Calculated properties

amorphous phase of In-Ga-Zn-O with 10:1:1 cation stoichiometry, Zn atom (bonded to 5 O at 1.99 to 2.18 Å), quenched, defect-free, sample ID 4; HSE06 on r2SCAN geometries (remark: such values missed their lab check; a learned potential made the glass; the sign means little, as η is near 1); electric quadrupole interaction constant C_Q(⁶⁷Zn): -19.6 MHz
amorphous SiO2 with 4.1 OH per 100 Å² of surface, HfCl4 adsorbed on a full inhibitor layer of trimethoxy(phenyl)silane (bound by SiPh(OMe)3 + H* → SiC8H11O2* + CH4O; 2.1 per nm²), 1.45 nm² surface unit cell; transition-state theory on optB88-vdW//r2SCAN+rVV10 (remark: not checked against measurements; one patch of a glass that a learned potential made; the slab has a lower form; with estimated vibrations); Arrhenius E_des for intact molecular desorption at 250 °C: 1.38 eV; common logarithm of k_des in s⁻¹ for the molecularly adsorbed species leaving intact at 150 °C: 2.3; common logarithm of k_des in s⁻¹ for the molecularly adsorbed species leaving intact at 250 °C: 5.4; common logarithm of k_des in s⁻¹ for the molecularly adsorbed species leaving intact at 350 °C: 7.6
N2H4 on MeCp-covered Ir(111) (MeCp coverage 1.2 nm⁻²), 1.61 nm² surface supercell; rev-vdW-DF2; Bader charge on the adsorbate (net): 0.21 e; change in work function due to adsorption: -0.22 eV; highest harmonic wavenumber of the adsorbate: 3377 cm⁻¹
AbA-BaB-AbA polytype of 3-layer WSe2, bottom-up stacking notation, uppercase anions; r2SCAN+rVV10; interlayer spacing between layers 1 and 2 from the bottom (nearest atomic planes): 3.265 Å; interlayer spacing between layers 2 and 3 from the bottom (nearest atomic planes): 3.265 Å
pseudomorphic Pt on Ag(110); RPBE (remark: the same calculation in r2SCAN+rVV10 missed its lab check on wetting); energy change per atom on transferring metal from its unstrained bulk to monolayer 1 (negative when it wets): 0.68 eV; change in surface free energy from the first ML at 0 K, with the metal chemical potential set to the bulk metal: 0.87 J m-2; average energy per atom to desorb the whole first monolayer as free atoms: 4.15 eV; energy change per atom on swapping the first monolayer with the substrate's outermost layer: -0.50 eV
gas-phase reaction Zn(dmap)2 + H2O → Zn(OH)(dmap) + Hdmap, dmap: 1-dimethylamino-2-propoxo; transition-state theory on ωB97M(2)//PBE0-D3(BJ) (remark: not checked against measurements; the saddle lies below the separated products; the reactants first form a complex; the barrier from the reactants' complex may be much higher); log10 of the effective first-order rate constant in s⁻¹ for 100 Pa of coreactant at 200 °C: 4.3; log10 of the effective first-order rate constant in s⁻¹ for 100 Pa of coreactant at 300 °C: 4.0; log10 of the effective first-order rate constant in s⁻¹ for 100 Pa of coreactant at 400 °C: 3.8
bare Ru(0001), C atom (bonded to H, 2 C and Ru, and to 2 Ru of the surface) of intact adsorbed (benzene)(1,3-cyclohexadiene)ruthenium, coverage 0.99 per nm²; r2SCAN on r2SCAN+rVV10 geometries (remark: partly dissociated, with a bond stretched by over 18%; at best metastable, as a reacted form is lower); ground-state Bader charge of C: -0.23 e; C Bader charge (core-hole state, incl. hole charge): -1.09 e; number of electrons gained by the adsorbate on core-hole formation from Bader analysis, which overestimates the charge transfer: 0.92
the gas-phase dissociative ionization e⁻ + HSCH2CH2SH → HSCHCH2SH + H⁺ + 2 e⁻, parent molecule: 1,2-ethanedithiol; PBE0-D3(BJ)//ωB97X-D3(BJ) (remark: not checked against measurements); thermochemical threshold at 0 K: 17.39 eV
gaseous TaBr2, name: tantalum dibromide; B2GP-PLYP-D3(BJ)//ωB97X-D3(BJ) (remark: not checked against measurements; a ground state's spin is unsure); vertical IE: 7.78 eV; adiabatic ionization energy: 7.50 eV; EA (vertical): 1.58 eV; EA (adiabatic): 1.73 eV; anion VDE: 1.78 eV
Hf5Pd9P7 (Amm2), after r2SCAN structural relaxation, unit cell with a < c < b; LAK + Boltzmann transport with a constant relaxation time (remark: the same calculation in r2SCAN missed its lab check on Hall coefficients for a constant mean free path; so anisotropic that a polycrystal's value can lie far from the mean); low-field ordinary Hall constant at 295 K for a field applied along the a direction (positive if hole-like): -15.0 ×10⁻¹⁰ m³/C; ordinary RH at 295 K (H ∥ b, low-field limit, negative if electron-like): -0.599 ×10⁻¹⁰ m³/C; low-field ordinary RH (295 K, H ∥ c): 24.2 ×10⁻¹⁰ m³/C; direction-averaged ordinary low-field Hall coefficient RH at 295 K (negative for electrons): 2.88 ×10⁻¹⁰ m³/C
h-boron nitride, B vacancy, at the measured lattice, charge -2, spin 1/2, about Cs symmetry, nucleus: B with 3 N at 1.44 to 1.46 Å, 3.8 Å from the atom with the most spin, mean of 2 alike; HSE06 hybrid DFT (remark: in a test radical the isotropic part was over 25% off the all-electron value); boron-11 hyperfine tensor eigenvalue closest to zero: 3.97 MHz; intermediate-magnitude principal value of A(¹¹B): 4.13 MHz; ¹¹B principal hyperfine component Azz (largest in magnitude): 6.17 MHz; core spin-polarisation contribution to the ¹¹B Fermi contact term: -0.25 MHz
gaseous BFI2, name: fluorodiiodoborane; ωB97X-D3(BJ); Hirshfeld atomic charge of B: 0.15 e; Hirshfeld atomic charge of F: -0.12 e; Hirshfeld charge q(I) per atom: -0.01 e
gaseous Y(SH)3, name: tris(sulfanyl)yttrium; r2SCAN-D4//ωB97X-D3(BJ) (remark: not checked against measurements); vertical IE: 8.96 eV; adiabatic ionization energy: 8.52 eV; EA (vertical): 1.16 eV; EA (adiabatic): 1.40 eV; anion VDE: 1.73 eV
addition reaction VOCl3 + N2H4 → V(NH2NH)(OH)Cl3 in the gas phase; transition-state theory with Eckart tunneling on PBE0-D3(BJ)//ωB97X-D3(BJ) (remark: not checked against measurements; may be far slower at low pressure); log₁₀[k∞(100 °C)/(cm³ molec⁻¹ s⁻¹)]: -25.3; log₁₀[k∞(200 °C)/(cm³ molec⁻¹ s⁻¹)]: -23.3; log₁₀[k∞(300 °C)/(cm³ molec⁻¹ s⁻¹)]: -21.9; log₁₀[k∞(400 °C)/(cm³ molec⁻¹ s⁻¹)]: -20.8
Sn(NH2)⁻ + NH2 channel of dissociative attachment to Sn(NH2)2 in the gas phase; B2GP-PLYP-D3(BJ)//ωB97X-D3(BJ) (remark: not checked against measurements); thermochemical threshold at 0 K: 2.70 eV
reaction Ta(NH3)* → Ta* + NH3* on N-terminated ε-TaN(10-11); optB88-vdW//rev-vdW-DF2 (remark: this method puts whole depositions too far uphill); energy of reaction with all species adsorbed separately: -0.04 eV
aqueous equilibrium [Co(HO2)2(H2O)3] + HO2⁻ ⇌ [Co(HO2)3(H2O)3]⁻, ligand, in any protonation state: peroxide; LC-ωPBE-D3(BJ)/SMD//B3LYP-D4 with no outer waters (remark: the same calculation in ωB97M-V/SMD missed its lab check; the method's mean absolute error on like measurements is 8.8 log units); lg K for complex formation at 25 °C: 3.8
4H-silicon carbide, In atom occupying a C lattice site, 4H, C(h) site, charge state +2, 3 unpaired electrons, free-carrier scattering neglected, directionally averaged; HSE06 (partly with r2SCAN force constants) + T-matrix and Boltzmann transport (remark: the same calculation in r2SCAN missed its lab check on dopants that give free carriers; the defect's scattering is probably a little low; leaves out scattering by the defect's spin or reorientation; from a small supercell, whose images affect the defect strongly); κ_lat(300 K) at a defect concentration of 1×10¹⁷ cm⁻³: 469 W/m·K; κ_lat(300 K) at a defect concentration of 1×10¹⁸ cm⁻³: 450 W/m·K; κ_lat(300 K) at a defect concentration of 1×10¹⁹ cm⁻³: 347 W/m·K; lattice heat conductivity for 1 × 10²⁰ defects per cubic centimetre at 300 K: 147 W/m·K
Al2O3/GaN(0001) interface, Al atom (bonded to 4 O at 1.86 to 2.05 Å; 1.7 Å from the defect's centre; 4.1 Å into the amorphous Al2O3 from the interface at the Ga face (0001) of GaN) at an O vacancy (charge 0; 3.6 Å into the amorphous Al2O3 from the interface at the Ga face (0001) of GaN) in a stack; PBEsol ΔSCF on HSE06 geometries (remark: atoms' shifts narrowly missed their lab check; one small model of the interface; the glass has partly ordered; the frozen core made Al's shifts 12% off in test molecules); aluminum 2p binding energy minus its average over the interior of the amorphous Al2O3 lacking the defect: -0.82 eV; Al 2p ΔBE (initial-state part, ref. mean BE inside a-Al2O3 without the defect): -0.13 eV; final-state relaxation component of the aluminum 2p photoemission shift from the average line inside the amorphous Al2O3 before the defect is introduced: -0.69 eV
Ag (Fm-3m), cleavage through a sheet of Cu on Ag sites in the (111) plane, 3.42 Cu per nm² or 1 per 4 primitive cells of the plane, neutral cell, cut between atomic planes 2.37 Å apart; r2SCAN meta-GGA; rigid-body separation energy E_sep at a crack opening of 2.2 Å: 1.779 J m-2; rigid separation energy in the large-separation limit: 1.994 J m-2
B + S system (two neutral atoms in free space), head-on approach along the lowest potential curve found, at the stated c.m. energy; scalar-relativistic r2SCAN (remark: not checked against measurements); distance of closest approach r0 at E = 1000 eV: 0.283 Å; distance of closest approach r0 at E = 3000 eV: 0.1562 Å
cubic diamond (carbon), defect pair of a native C interstitial and As at a substitutional site, charge 0, Cs symmetry, local vibrational mode: the highest of 4 found about its light atoms, mainly a stretch of C-C; r2SCAN meta-GGA (remark: the defect's name may not fit its relaxed structure; the defect has a further local mode, which wasn't calculated); harmonic wavenumber: 1850 cm⁻¹; harmonic LVM frequency (defect carbon as ¹³C instead of ¹²C): 1824 cm⁻¹; harmonic LVM frequency ω with ¹³C instead of ¹²C at one neighbour 1.33 Å from the defect C atom: 1811 cm⁻¹
As-terminated In0.5Ga0.5As(001) capped with Al2O3, Ga atom (bonded to 4 As at 2.48 to 2.50 Å; 8.4 Å into the In0.5Ga0.5As from the interface) in a stack; HSE06 hybrid DFT (remark: one small model of the interface; the alloy is an ordered stand-in); IAO partial charge on Ga in the ground state: 0.10 e
interstitial H in amorphous In-Zn oxide (In:Zn = 1:3), charge +1, as a hydroxyl whose O is bonded to Zn at 2.06 Å, Zn at 2.07 Å, In at 2.18 Å, with the next O 1.96 Å from H; r2SCAN meta-GGA (remark: a learned potential made the glass; this method's wavenumbers just missed their lab check); harmonic wavenumber of the O–H stretching mode: 3455 cm⁻¹; O-H bond length: 0.979 Å; Bader charge of H: 0.58 e